Simulation summary

ωB97X-D3(BJ) run on transition state for the insertion reaction SiF4 + SiH2 → SiH2FSiF3 in the gas phase, on the singlet surface finished: modulus of the imaginary frequency ω‡ = 154 cm^-1, Hirshfeld group charge Q of the atoms originating from the first reactant = -0.10 e